Relaxed structures from a DFT study of an O dangling bond (backed by two Hf) near the interface of amorphous HfO2 on monolayer WSe2

They can include metastable forms and reference structures, such as a clean host or a free molecule. Learned potentials proposed many of the starting structures, and made any amorphous part.

A reaction's end (H10Hf50O104Se32W16), relaxed in HSE06+D3(BJ):
212
Lattice="13.1978 0 0 0 11.4296 0 0 0 20.1295" pbc="T T T"
Se 5.29 0.7 1.65
Se 8.63 0.656 1.61
Se 11.918 0.672 1.625
Se 0.352 3.523 1.616
Se 3.622 3.503 1.647
Se 6.923 3.547 1.609
Se 10.279 3.521 1.587
Se 1.989 6.397 1.63
Se 5.259 6.395 1.607
Se 8.608 6.412 1.581
Se 11.919 6.387 1.603
Se 0.356 9.25 1.627
Se 3.619 9.292 1.644
Se 6.975 9.276 1.608
Se 10.277 9.262 1.612
Se 1.989 0.665 1.652
W 8.613 2.586 3.226
W 10.26 5.435 3.23
W 6.953 5.455 3.227
W 5.295 8.325 3.235
W 8.617 8.311 3.247
W 1.98 2.568 3.297
W 5.299 2.607 3.289
W 11.899 2.577 3.272
W 0.338 5.432 3.268
W 3.624 5.426 3.266
W 2 8.302 3.287
W 11.905 8.285 3.267
W 0.348 11.145 3.301
W 3.646 11.165 3.31
W 6.973 11.17 3.266
W 10.268 11.155 3.277
Se 5.338 0.705 4.943
Se 8.617 0.701 4.913
Se 11.898 0.684 4.942
Se 0.328 3.542 4.934
Se 3.625 3.535 4.932
Se 10.237 3.545 4.897
Se 6.995 3.562 4.878
Se 1.976 6.385 4.914
Se 5.296 6.409 4.85
Se 8.608 6.389 4.87
Se 11.884 6.379 4.919
Se 0.344 9.231 4.942
Se 3.665 9.243 4.936
Se 10.257 9.244 4.923
Se 6.957 9.252 4.898
Se 1.991 0.669 4.962
H 5.822 6.647 7.045
H 2.83 5.71 7.16
O 5.431 3.425 7.26
H 8.493 7.028 7.307
H 0.376 0.353 7.548
O 3.539 6.089 7.689
O 0.145 10.855 7.706
O 0.955 2.086 7.766
O 10.993 2.499 7.816
O 6.141 6.298 7.886
O 8.406 7.711 7.981
Hf 5.961 1.721 8.082
O 2.825 9.385 8.188
O 4.027 0.96 8.277
O 7.97 1.346 8.439
O 13.105 5.046 8.467
O 1.056 7.669 8.544
Hf 12.7 3.175 8.605
Hf 4.996 4.702 8.722
O 11.946 8.623 8.898
O 6.034 11.139 8.92
O 10.686 6.381 9.012
Hf 2.402 1.891 9.081
O 3.172 3.8 9.141
Hf 3.008 7.521 9.104
Hf 0.662 9.643 9.103
Hf 9.928 2.012 9.333
Hf 10.015 8.243 9.296
O 5.016 8.526 9.309
Hf 4.083 10.478 9.274
Hf 12.745 6.688 9.546
Hf 6.836 7.473 9.467
O 8.78 3.731 9.596
O 5.824 2.901 9.688
O 9.869 11.209 9.697
O 8.119 9.186 9.833
O 2.11 11.399 9.809
Hf 7.813 11.216 9.858
O 0.84 2.912 10.223
O 6.498 5.467 10.18
O 4.103 6.06 10.197
O 11.738 1.331 10.276
O 11.312 3.638 10.309
Hf 9.932 5.175 10.575
O 1.657 6.229 10.603
O 2.264 9.036 10.614
O 8.804 7.025 10.705
O 13.049 10.571 10.913
Hf 7.305 3.317 11.013
Hf 2.364 4.342 11.007
O 8.378 1.436 11.071
O 3.187 2.126 11.112
O 13.138 8.014 11.18
O 10.495 8.974 11.202
O 4.316 10.756 11.333
Hf 11.153 11.1 11.329
O 11.574 6.073 11.371
O 6.396 7.837 11.557
O 7.088 10.483 11.675
Hf 12.638 2.622 11.798
Hf 1.679 10.977 11.829
Hf 5.239 6.061 11.887
O 8.848 4.346 12.094
Hf 1.736 7.724 12.116
Hf 8.461 8.737 12.055
O 6.287 1.889 12.272
Hf 4.386 1.269 12.402
O 0.878 4.201 12.379
O 3.765 4.692 12.38
O 3.834 7.801 12.449
O 6.331 4.424 12.52
Hf 11.717 7.644 12.643
Hf 5.29 9.355 12.591
O 0.756 1.226 12.654
O 11.265 1.216 12.741
O 9.384 10.655 12.87
Hf 7.642 0.514 13.101
O 1.368 9.472 13.164
O 2.944 0.161 13.327
O 11.776 3.688 13.318
O 9.756 8.051 13.496
O 0.461 7.026 13.553
O 5.606 11.282 13.602
O 7.152 8.915 13.682
O 11.936 9.489 13.681
O 8.563 2.246 13.764
Hf 7.865 4.226 13.916
O 3.702 2.464 13.968
Hf 0.018 5.018 14.112
O 7.996 6.222 14.094
O 11.447 6.187 14.127
O 5.254 6.306 14.051
Hf 10.532 2.384 14.24
Hf 4.315 4.343 14.414
Hf 1.886 1.531 14.451
O 2.738 5.576 14.619
O 4.818 8.987 14.62
O 0.686 3.107 14.831
Hf 10.263 10.022 14.768
O 6.266 3.878 15.072
O 9.621 4.251 15.11
Hf 9.768 6.496 15.141
Hf 6.651 7.53 15.08
Hf 0.361 9.404 15.071
O 7.696 11.34 15.086
O 10.209 0.647 15.295
Hf 3.523 7.275 15.265
O 1.251 11.237 15.44
Hf 5.641 10.728 15.544
O 2.077 8.575 15.773
O 10.189 8.35 15.932
O 11.948 10.329 16.009
O 11.511 2.586 16.085
O 13.164 5.177 16.132
O 7.977 6.852 16.433
O 5.217 7.078 16.409
O 2.302 2.074 16.464
O 4.259 3.955 16.521
O 6.092 1.137 16.62
O 6.673 9.338 16.585
O 8.159 2.854 16.83
O 12.924 8.018 16.808
O 4.038 11.075 16.801
Hf 8.323 0.77 16.89
Hf 0.253 3.219 16.893
O 10.247 5.827 17.046
Hf 11.409 0.573 17.131
Hf 6.224 3.385 17.062
O 2.979 6.595 17.097
O 9.63 10.603 17.148
Hf 10.115 3.729 17.234
Hf 1.957 0.157 17.404
O 0.096 1.188 17.587
Hf 1.699 8.01 17.835
Hf 10.785 8.911 17.799
Hf 12.387 6.133 17.872
O 9.978 1.685 17.973
O 6.473 5.132 18.038
Hf 3.236 3.111 18.072
O 11.921 4.101 18.142
Hf 4.752 6.473 18.237
Hf 8.169 6.437 18.314
O 1.403 9.955 18.299
Hf 5.103 0.496 18.4
O 1.446 3.767 18.35
O 7.324 0.022 18.487
Hf 7.073 9.423 18.542
O 5.252 2.564 18.645
O 8.866 8.379 18.605
O 11.75 10.54 18.695
O 3.138 1.129 18.775
O 9.052 4.616 18.902
O 0.801 6.628 18.87
O 11.272 7.402 18.907
O 6.47 7.482 18.919
O 3.623 8.079 18.949
H 12.692 10.409 18.896
O 3.657 4.953 19.149
H 4.116 8.904 19.18
O 5.276 10.1 19.177
H 2.74 5.261 19.252
H 8.366 2.144 19.451
H 8.561 4.009 19.465
H 7.69 2.41 19.627
